sapphire (Al<sub>2</sub>O<sub>3</sub>), Zr–H complex (Zr<sub>Al</sub>–H<sub>i</sub>), charge -2, spin 1, about C3 symmetry, nucleus: O with 4 Al at 1.84 to 2.00 Å, 3.21 Å from the atom with the most spin, mean of 3 alike by r²SCAN on HSE06 geometries (remark: in a test radical the isotropic part was over 25% off the all-electron value) -> isotropic ¹⁷O hyperfine coupling a -10.6 MHz, axial ¹⁷O hyperfine coupling b (A∥ = a + 2b) -0.95 MHz
HfZrO4 (space group Pc), Sc on Hf's site next to Si on Hf's site, polar orthorhombic phase, Hf and Zr in alternate (001) planes, charge 0, spin 1/2, about C1 symmetry, nucleus: O with 1 Si at 1.76 Å, 1 Zr at 2.50 Å and 1 Sc at 2.80 Å, with the most spin by PBEsol on HSE06 geometries (remark: a lower, rearranged state exists) -> isotropic ¹⁷O hyperfine coupling a -29.1 MHz, axial ¹⁷O hyperfine coupling b (A∥ = a + 2b) -92.9 MHz, quadrupole coupling eQVzz/h of ¹⁷O -8.40 MHz, net spin on the atom (in its Voronoi cell) 0.606 electrons
rutile GeO2 (space group P42/mnm), Rh on Ge's site, charge +1, spin 1, about D2h symmetry, nucleus: O with 2 Ge at 1.89 to 1.95 Å and 1 Rh at 1.91 Å, 1.91 Å from the atom with the most spin, mean of 4 alike by PBEsol on HSE06 geometries -> isotropic ¹⁷O hyperfine coupling a -4.01 MHz, axial ¹⁷O hyperfine coupling b (A∥ = a + 2b) -13.4 MHz, quadrupole coupling eQVzz/h of ¹⁷O 5.24 MHz, net spin on the atom (in its Voronoi cell) 0.163 electrons
monoclinic HfO2 (space group P21/c), N on O's site next to Sn on Hf's site, charge +2, spin 1/2, on the O site with 3 Hf at a mean 2.08 Å, about C1 symmetry, nucleus: O with 3 Hf at 2.05 to 2.15 Å, 2.6 Å from the atom with the most spin by PBEsol on HSE06 geometries -> isotropic ¹⁷O hyperfine coupling a -4.75 MHz, axial ¹⁷O hyperfine coupling b (A∥ = a + 2b) -6.94 MHz, net spin on the atom (in its Voronoi cell) 0.046 electrons
hexagonal La<sub>2</sub>O<sub>3</sub>, Y-on-La substitution (Y<sub>La</sub>), charge -1, spin 1/2, about Cs symmetry, nucleus: O with 1 Y at 2.28 Å and 3 La at 2.30 to 2.35 Å, 4.57 Å from the atom with the most spin by HSE06 (remark: the defect's images may have set the spin's place) -> isotropic ¹⁷O hyperfine coupling a -2.17 MHz, axial ¹⁷O hyperfine coupling b (A∥ = a + 2b) -3.48 MHz, quadrupole coupling eQVzz/h of ¹⁷O 0.88 MHz, field-gradient asymmetry η 0.86, net spin on the atom (in its Voronoi cell) 0.063 electrons, net p spin on the atom (in its PAW sphere) 0.013 electrons
beta-Ga<sub>2</sub>O<sub>3</sub>, Pt-on-Ga substitution (Pt<sub>Ga</sub>), charge 0, spin 1/2, on the Ga site with 6 O at a mean 2.00 Å, about C1 symmetry, nucleus: O with 3 Ga at 1.84 to 2.01 Å and 1 Pt at 2.29 Å, 2.29 Å from the atom with the most spin by HSE06 -> isotropic ¹⁷O hyperfine coupling a -97.5 MHz, axial ¹⁷O hyperfine coupling b (A∥ = a + 2b) -21.6 MHz, quadrupole coupling eQVzz/h of ¹⁷O -2.52 MHz, field-gradient asymmetry η 0.58, net spin on the atom (in its Voronoi cell) 0.133 electrons, net s spin on the atom (in its PAW sphere) 0.011 electrons
monoclinic ZrO2 (space group P21/c), Mg on Zr's site next to a vacancy of O, charge +1, spin 1/2, on the O site with 3 Zr at a mean 2.09 Å, about C1 symmetry, nucleus: O with 1 Mg at 2.19 Å and 2 Zr at 2.21 to 2.31 Å, with the most spin by PBEsol on HSE06 geometries (remark: this charge is never the stable one) -> isotropic ¹⁷O hyperfine coupling a -23.8 MHz, axial ¹⁷O hyperfine coupling b (A∥ = a + 2b) -93.1 MHz, quadrupole coupling eQVzz/h of ¹⁷O -10.1 MHz, net spin on the atom (in its Voronoi cell) 0.634 electrons
α-quartz SiO<sub>2</sub>, B–Li complex (B<sub>Si</sub>–Li<sub>i</sub>), charge -1, spin 1/2, about C1 symmetry, nucleus: O with 2 Si at 1.59 to 1.66 Å, 1.66 Å from the atom with the most spin by PBEsol on HSE06 geometries (remark: this charge is never the stable one) -> isotropic ¹⁷O hyperfine coupling a -28.9 MHz, axial ¹⁷O hyperfine coupling b (A∥ = a + 2b) -3.07 MHz, quadrupole coupling eQVzz/h of ¹⁷O -5.23 MHz, net spin on the atom (in its Voronoi cell) 0.026 electrons
zircon-type ZrSiO<sub>4</sub>, F–Y complex (F<sub>O</sub>–Y<sub>Zr</sub>), charge +1, spin 1/2, about C1 symmetry, nucleus: O with 1 Si at 1.60 Å, 1 Zr at 2.21 Å and 1 Y at 2.33 Å, 2.53 Å from the atom with the most spin by DD-PBE0 on HSE06 geometries -> isotropic ¹⁷O hyperfine coupling a -3.70 MHz, axial ¹⁷O hyperfine coupling b (A∥ = a + 2b) -9.59 MHz, quadrupole coupling eQVzz/h of ¹⁷O -3.38 MHz, net spin on the atom (in its Voronoi cell) 0.053 electrons
rutile (TiO<sub>2</sub>), Tc-on-Ti substitution (Tc<sub>Ti</sub>), charge +1, spin 1, about C2 symmetry, nucleus: O with 2 Ti at 1.94 Å and 1 Tc at 2.04 Å, 2.04 Å from the atom with the most spin by HSE06 -> isotropic ¹⁷O hyperfine coupling a 1.25 MHz, axial ¹⁷O hyperfine coupling b (A∥ = a + 2b) -1.81 MHz, quadrupole coupling eQVzz/h of ¹⁷O -2.76 MHz, field-gradient asymmetry η 0.54, net spin on the atom (in its Voronoi cell) 0.024 electrons, net p spin on the atom (in its PAW sphere) 0.006 electrons
bixbyite Y<sub>2</sub>O<sub>3</sub>, Ca–Zr complex (Ca<sub>Y</sub>–Zr<sub>Y</sub>), charge +1, spin 1/2, on the Y site with 6 O at a mean 2.28 Å and the Y site with 6 O at a mean 2.28 Å, about C1 symmetry, nucleus: O with 4 Y at 2.26 to 2.35 Å, 2.83 Å from the atom with the most spin by PBEsol on HSE06 geometries -> isotropic ¹⁷O hyperfine coupling a -4.98 MHz, axial ¹⁷O hyperfine coupling b (A∥ = a + 2b) -15.0 MHz, quadrupole coupling eQVzz/h of ¹⁷O -1.78 MHz, net spin on the atom (in its Voronoi cell) 0.100 electrons